DFT results

1. orthorhombic Co3Fe in Cmmm: PBEsol unit cell dimension a 4.939 Å, b-axis length 6.951 Å, c 2.478 Å, theoretical density 9.084 g/cc, mean NN distance 2.466 Å, min. Co–1NN distance 2.466 Å
2. pyrite-type PdAs2: r2SCAN lowest optical-branch frequency at the BZ center (negative for an imaginary mode) 98.81 cm-1